Calculated properties

formula  system  functional  remark  result
a-SiO₂ with an OH site density of 4.1 sites/nm²  reaction O-H* + AlCl3 → O-AlCl2* + HCl at a full inhibitor layer of (dimethylamino)trimethylsilane (bound by SiMe3(NMe2) + H* → SiC3H9* + C2H7N; 2.8 per nm²), less one molecule per cell,, A = 1.45 nm², P = 10 Pa  transition-state theory on r2SCAN+rVV10  not checked against measurements; one patch of a glass that a learned potential made; the slab has a lower form; with estimated vibrations  Arrhenius activation energy of the reaction from the adsorbed state at 250 °C 0.62 eV; log10 of the first-order pre-exponential factor for reaction of the adsorbed species in s⁻¹ at 250 °C 13.1; lg(k/s⁻¹) for the reaction starting from the adsorbed state, 250 °C 7.1; log10 of the backward rate constant (s⁻¹) at 250 °C 8.1; Arrhenius activation energy for product desorption into the gas phase at 250 °C 0.32 eV; log10 of the frequency factor for desorption of the gaseous product in s⁻¹ at 250 °C 15.7
β-Si₃N₄(0001) surface terminated with 6.0 OH nm⁻² and 6.0 NH nm⁻²  reaction O-H* + Ru(tmm)(CO)3 → O-Ru(CO)3(tmm·H)* (Ru(tmm)(CO)3 = tricarbonyl(trimethylenemethane)ruthenium) at a full inhibitor layer of bis(dimethylamino)dimethylsilane (bound by SiMe2(NMe2)2 + H* → SiC4H12N* + C2H7N; 2.0 per nm²), less one molecule per cell,, A = 1.50 nm², P = 10 Pa  transition-state theory on rev-vdW-DF2//r2SCAN+rVV10  not checked against measurements; the slab has a lower form; with estimated vibrations  Arrhenius activation energy of the reaction from the adsorbed state at 250 °C 1.33 eV; lg(k/s⁻¹) for the reaction starting from the adsorbed state, 250 °C -0.4; log10 of the backward rate constant (s⁻¹) at 250 °C 3.6; log10 of forward reaction events per site per second at 250 °C, disregarding the reverse reaction -8.7